DFT (PBEsol) predicts that rock-salt BaS (Fm-3m) has a calculated density of 4.410 g/cm^3, an average nearest-neighbour interatomic distance of 3.171 angstrom, a lattice constant a of 6.343 angstrom and an average distance from the Ba site to its 6 nearest neighbors of 3.171 angstrom. Experimentally, it has a density of 4.25 g/cm³ (given as specific gravity) and a = 6.37 Å (face-centered cubic).
r2SCAN meta-GGA predicts that B1 Ga1 P2 (P4̄m2) has an atomic volume of 15.8 Å³ per atom.
GW (G0W0@PBE) predicts that zinc(II) selenide (under biaxial strain of +2.25% in the (001) plane) has a theoretical band gap E_g of 2.17 eV. Measurements on unstrained ZnSe (zincblende, F-43m) find a band gap of 2.7 eV (298 K).
r2SCAN meta-GGA predicts that brucite (MgH₂O₂) ([112̄0] axis strained uniaxially by -1%) has a theoretical band gap E_g of 5.26 eV.